When the formation of SiBr3* and an adsorbed hydrogen atom from SiHBr3* on silicon-terminated C49-type TiSi2(021) (Miller indices for a < c < b) is calculated with harmonic transition-state theory on r2SCAN+rVV10//rev-vdW-DF2 (remark: the same calculation in rev-vdW-DF2 missed its lab check on barriers), the log10 of the forward rate constant in s⁻¹ (200 °C) is 11.1, the log10 of the forward rate constant in s⁻¹ (300 °C) is 11.3, the log10 of the forward rate constant in s⁻¹ (400 °C) is 11.5, the log10 of the backward rate constant in s⁻¹ (300 °C, per site at unit coverages) is 1.7 and the log10 of the reaction probability per collision from the gas (300 °C) is -2.2.
When an ordered monolayer of the phosphonic acid C12H27O3P (R-PO(OH)2 → RPO3* + H2, R = dodecyl) on bare Ru(0001) surface (3.97 molecules per nm², 1 per cell) is calculated with rev-vdW-DF2, the number of gauche bonds in the tails is 0 per cell, the mean number of bonds to the surface is 3 per molecule and the mean bond length from the molecule's O to the surface's Ru is 2.05 Å.
We ran harmonic transition-state theory on r2SCAN+rVV10//rev-vdW-DF2 on the reaction Mo(CH2CHCH2)Cp(CO)2* → Mo(CH2CHCH2)(CO)2* + (Cp)* on Mo(321) (remark: the same calculation in rev-vdW-DF2 missed its lab check on barriers; the barrier may be far too high, as the path may not begin at the reactant's lowest pose) and found that its log10 of the forward rate constant in s⁻¹ (200 °C) is 2.1, its log10 of the forward rate constant in s⁻¹ (300 °C) is 4.3, its log10 of the forward rate constant in s⁻¹ (400 °C) is 5.8, its log10 of the backward rate constant in s⁻¹ (300 °C, per site at unit coverages) is -11.0 and its log10 of the reaction probability per collision from the gas (300 °C) is 0.0.
When Ge-doped 3C-SiC (F-43m, 4.5×10²⁰ cm⁻³, 0.926% of Si sites substituted) (periodic array of neutral dopants, at the undoped r2SCAN lattice, no spin-orbit coupling) is calculated with r2SCAN meta-GGA (remark: the same calculation in HSE06 missed its lab check), the calculated change in the band gap on doping (between the host-like band edges) is 0.003 eV.
We ran transition-state theory on optB88-vdW//r2SCAN+rVV10 on the reaction C4H12NSi* + H2 → C4H13NSi + H* at a full inhibitor layer of bis(dimethylamino)dimethylsilane (bound by SiMe2(NMe2)2 → SiC4H12N* + C2H6N*; 1.3 per nm²) on bare W(110) (1.48 nm² cell, gas at 10 Pa) (remark: r2SCAN+rVV10 missed its lab check on layers' densities and losses; the products lie above the transition state; the saddle covers only an earlier part of the step; the saddle may be that of another motion) and found that its Arrhenius activation energy of the reaction from the adsorbed state (250 °C) is 0.26 eV, its log10 of the rate constant of the reaction from the adsorbed state in s⁻¹ (250 °C) is 7.5 and its log10 of the reaction probability per collision (250 °C) is -9.6.
We ran B2GP-PLYP-D3(BJ)//ωB97X-D3(BJ) on gaseous PCl2(OEt) (name: dichloro(ethoxy)phosphine) (remark: not checked against measurements) and found that its vertical ionization energy is 10.02 eV, its adiabatic ionization energy is 9.11 eV, its adiabatic electron affinity is 0.84 eV and its anion vertical detachment energy is 3.08 eV.
We ran r2SCAN+rVV10 on the reaction O-Hf(C5H5)(NMe2)2* + O3 → O-Hf(NMe2)2(C5H5O3)* (oxidant's insertion; following O-H* + HfCp(NMe2)3 → O-Hf(C5H5)(NMe2)2* + HNMe2; the grafted Hf is bonded to one O of the surface) on silanol-terminated SiO2(101) in the α-cristobalite structure, α_OH = 4.9 OH/nm² (single silanols only) (1.63 nm² cell) and found that its length of the new C-O bond in the product (shorter of two) is 1.46 Å and its length of the new C-O bond in the product (longer of two) is 1.46 Å.
When interstitial B at the coincidence interface of tetragonal WSi2(110) with Si-terminated 3C-SiC(111) (one solute atom per 0.71 nm², matched at 4:9 surface cells, rotated by 0.2°, SiC strained by -1.7% and -2.5%) is calculated with r2SCAN meta-GGA (remark: this method missed its lab check; an idealized interface, with no sites tried inside the SiC), the Rice-Wang change in the work of separation per solute atom (negative if embrittling) (solute on the WSi2 fracture surface) is -0.17 eV and the change in the work of separation per area (solute on the WSi2 fracture surface) is -0.04 J/m².
We ran PBE0-D3(BJ)//ωB97X-D3(BJ) on the gas-phase dissociation MoCp2 → MoCp + Cp (remark: not checked against measurements) and found that its bond dissociation energy at 0 K is 5.31 eV.
We ran B3LYP-D4/C-PCM on the second intermediate in the aqueous cleavage of the Si-O bond of SiF3-OSiH3 (a cluster model of SiO2) by water (helped by NH4⁺) (3 further explicit waters, etchant at 1 mol/L, associative path; at this point: adduct) and found that its Si-O distance (bond to the leaving group) is 1.665 Å.
When H solute at the 52.2° asymmetric Σ75 (3 -4 0)/(2 -11 10) boundary in RuAl (CsCl structure) (lowest arrangement found, 3.0 solute atoms per nm²) is calculated with r2SCAN meta-GGA (remark: a lower structure may exist), the shortest H-Ru distance is 1.75 Å, the mean Bader charge of the H solute atoms is -0.36 e and the mean Voronoi volume of the H solute atoms is 10.0 Å³.
We ran r2SCAN-D4//ωB97X-D3(BJ) on the Ge(OH)3⁻ + OH channel of dissociative attachment to Ge(OH)4 in the gas phase (remark: not checked against measurements) and found that its thermochemical threshold energy at 0 K is 1.90 eV.
When the wet-etch reaction in which aqueous HF2⁻ breaks the Ge-Ge bond of germanium modeled as a Ge(GeH3)F2-GeH3 cluster (3 further explicit waters, etchant at 1 mol/L, associative path) is calculated with ωB97M-V/SMD//B3LYP-D4 (remark: this method missed its lab check), the electronic energy of the reactant complex relative to the separated reactants is -44.4 kJ/mol, the electronic energy of the first intermediate relative to the separated reactants (adduct) is -49.6 kJ/mol, the electronic energy of the second intermediate relative to the separated reactants (with the bond broken and a new group on the center) is 48.0 kJ/mol, the electronic energy of the third transition state relative to the separated reactants (2 H transfers) is 56.4 kJ/mol and the electronic energy of the product complex relative to the separated reactants is -67.3 kJ/mol.
When L10 PdZn (P4/mmm) (r2SCAN structure) is calculated with r2SCAN+SOC, the ballistic conductance per area (across the (001) plane) is 0.920 ×10¹⁵ S/m², the ballistic conductance per area (across the (100) plane) is 0.623 ×10¹⁵ S/m², the ballistic conductance per area (across the (110) plane) is 0.534 ×10¹⁵ S/m², the ballistic conductance per area (across the (101) plane) is 0.699 ×10¹⁵ S/m² and the ballistic conductance per area (across the (111) plane) is 0.661 ×10¹⁵ S/m².
We ran optB88-vdW//rev-vdW-DF2 on the reaction MoH2(Cp)* → MoH(Cp)* + H* on Si-terminated tetragonal MoSi2(112) (remark: the same calculation in rev-vdW-DF2 missed its lab check) and found that its activation barrier from the adsorbed reactant is 0.02 eV.
We ran RPBE on grain boundary diffusion of Ge along the Σ5 (310)[001] symmetric tilt grain boundary in fcc Au (remark: the same calculation in r2SCAN missed its lab check) and found that its migration barrier of the pair of substitutional Ge and a vacancy on Au sites (along [001]) is 0.36 eV and its migration barrier of the pair of substitutional Ge and a vacancy on Au sites (along [1-30]) is 0.36 eV.
When the gas-phase dissociative ionization e⁻ + CF2=C=CF2 → C3F3 + F⁺ + 2 e⁻ (parent molecule: tetrafluoroallene) is calculated with B2GP-PLYP-D3(BJ)//ωB97X-D3(BJ) (remark: this method's mean absolute error is over its lab check's limit), the thermochemical threshold energy at 0 K is 22.41 eV.
When a short-circuited MIM structure (insulator: wurtzite AlN(0001), electrodes: NiSi2(110)) (8 cation planes thick, fluorite-type NiSi2 strained to fit the film, abrupt single-domain model) is calculated with r2SCAN+rVV10 (remark: the same calculation in HSE06 missed its lab check; an electrode reconstructed), the electron barrier (interface that the polarization points away from) is 1.85 eV, the electron barrier (interface that the polarization points toward) is 2.53 eV, the hole barrier (interface that the polarization points away from) is 3.09 eV and the hole barrier (interface that the polarization points toward) is 2.41 eV.
We ran rev-vdW-DF2 on conversion of one RhF6(g) with 3 CH3CH2OH(g) to Rh(s), releasing 3 CH3CHO(g) and 6 HF(g) (remark: this method missed its lab check, putting depositions too far uphill) and found that its electronic reaction energy is -4.65 eV, its reaction free energy with each gas at 1 bar (200 °C) is -8.58 eV, its reaction free energy with each gas at 1 bar (300 °C) is -9.31 eV and its reaction free energy with each gas at 1 bar (400 °C) is -10.04 eV.
We ran rev-vdW-DF2 on AlH(hfac) adsorbed on Al-terminated θ-CuAl2(001) (hfac: hexafluoroacetylacetonate) (remark: this method missed its lab check) and found that its formation energy (against Al(s), H2O(g), CH4(g), HF(g) and H2(g)) is 6.14 eV.
When a Hf atom (bonded to 4 O at 1.99 to 2.44 Å and 3 W at 2.92 to 3.69 Å; 2.7 Å into the amorphous HfO2 from the electrode's outer plane) in a stack of HfO2 (amorphous) between the (110) faces of two tungsten electrodes is calculated with PBEsol ΔSCF on r2SCAN geometries (remark: atoms' shifts narrowly missed their lab check; one small model of the interface; the stack has a lower, rebuilt form; a final state screened by an electron from the metal, up to 1 eV under the poorly screened one; the oxide's binding energies are probably too high), the difference of the Hf 4f binding energy from that of gaseous HfF4 (the solid's counted from the Fermi level, and the gas's from the vacuum level) is -9.07 eV.
When fcc Cu(100) with an O coverage of 7.8 atoms/nm², randomly deposited and annealed (mean of 2 samples, 102 Å² surface cell) is calculated with r2SCAN + Boltzmann transport (remark: this method missed its lab check), the diffuseness 1 - p of electron scattering (share of drift momentum lost, 0 if specular) is 0.770 and the added resistivity times thickness per surface of a thick film is 8.79 μΩ cm nm.
We ran transition-state theory on RPBE//r2SCAN+rVV10 on the reaction H2 → H* + H* (dissociative adsorption) on bare TiN(100) (1.16 nm² cell) (remark: r2SCAN+rVV10 missed its lab check on barriers) and found that its log10 of the rate of crossing the barrier in s⁻¹ (from the gas at 1 Torr, per free site, 100 °C) is -10.2, its log10 of the rate of crossing the barrier in s⁻¹ (from the gas at 1 Torr, per free site, 200 °C) is -7.3, its log10 of the rate of crossing the barrier in s⁻¹ (from the gas at 1 Torr, per free site, 300 °C) is -5.4 and its log10 of the rate of crossing the barrier in s⁻¹ (from the gas at 1 Torr, per free site, 400 °C) is -4.0.
We ran transition-state theory on RPBE//r2SCAN+rVV10 on the reaction O-SiH2I* + H2O → O-SiH2(OH)* + HI (co-reactant's ligand exchange; following O-H* + SiH2I2 → O-SiH2I* + HI; the grafted Si is bonded to one O of the surface) on non-crystalline InGaZnO4 with 6.9 surface OH per nm² (1.16 nm² cell) (remark: r2SCAN+rVV10 missed its lab check on barriers; a higher saddle may lie on the way; a lower path may exist; one patch of a glass that a learned potential made; the products lie above the transition state) and found that its log10 of the rate of crossing the barrier in s⁻¹ (from the gas at 1 Torr, per free site, 200 °C) is -4.0, its log10 of the rate of crossing the barrier in s⁻¹ (from the gas at 1 Torr, per free site, 300 °C) is -3.1, its log10 of the rate of crossing the barrier in s⁻¹ (from the gas at 1 Torr, per free site, 400 °C) is -2.5, its log10 of the rate constant of crossing the barrier in s⁻¹ (from an intermediate, 100 °C) is 6.0, its log10 of the rate constant of crossing the barrier in s⁻¹ (from an intermediate, 200 °C) is 7.5 and its log10 of the rate constant of crossing the barrier in s⁻¹ (from an intermediate, 300 °C) is 8.6.